Simulation summary

SnK$_{3}$S$_{3}$ (R$\bar{3}$, No. 148); hybrid DFT (HSE06); calculated band gap: 3.12 eV